Calculated properties

monoclinic zirconium(IV) oxide (P21/c), complex formed by tantalum on the zirconium site and yttrium on the zirconium site, charge -1, spin 1/2, about C1 symmetry, nucleus: Zr with 7 O at 2.05 to 2.28 Å, 3.43 Å from the atom with the most spin; DD-PBE0 on HSE06 geometries; net spin on the atom (in its Voronoi cell): 0.013 electrons
4H-SiC (P63mc), N on C's site next to Ti on Si's site, 4H polytype, charge 0, spin 1/2, on the hexagonal site of C and the quasi-cubic site of Si, about Cs symmetry, nucleus: Si with 1 N at 1.83 Å and 3 C at 1.86 to 1.89 Å, 3.0 Å from the atom with the most spin; DD-PBE0 on HSE06 geometries; net spin on the atom (in its Voronoi cell): 0.009 electrons
hafnium(IV) oxide (Pca21), complex formed by aluminum on the hafnium site and tantalum on the hafnium site, charge +1, spin 1/2, about C1 symmetry, nucleus: Hf with 7 O at 2.04 to 2.26 Å, 3.68 Å from the atom with the most spin; DD-PBE0 on HSE06 geometries (remark: the electron may be partly the host's own); net spin on the atom (in its Voronoi cell): -0.001 electrons
hexagonal lanthanum sesquioxide (P-3m1), antimony on the lanthanum site, charge -1, spin 1/2, about Cs symmetry, nucleus: La with 7 O at 2.36 to 2.79 Å, 3.48 Å from the atom with the most spin, mean of 2 alike; PBEsol on HSE06 geometries (remark: this charge is never the stable one); net spin on the atom (in its Voronoi cell): 0.046 electrons
HfZrO4 (Pc), N on O's site next to W on Hf's site, polar orthorhombic phase, Hf and Zr in alternate (001) planes, charge 0, spin 1/2, on the O site with 2 Hf and 1 Zr at a mean 2.11 Å, about C1 symmetry, nucleus: W with 1 N at 1.77 Å and 5 O at 1.99 to 2.30 Å, part of the defect and with the most spin; HSE06 hybrid DFT; net spin on the atom (in its Voronoi cell): 0.803 electrons; net s spin on the atom (in its PAW sphere): 0.048 electrons; net p spin on the atom (in its PAW sphere): 0.002 electrons; net d spin on the atom (in its PAW sphere): 0.776 electrons
zircon-type hafnium(IV) silicate, complex formed by boron on the silicon site and fluorine on the oxygen site, charge +1, spin 1/2, about Cs symmetry, nucleus: F with 2 Hf at 2.10 to 2.23 Å, 1 B at 2.23 Å and 1 O at 2.39 Å, part of the defect, 2.42 Å from the atom with the most spin; r²SCAN on HSE06 geometries; net spin on the atom (in its Voronoi cell): -0.001 electrons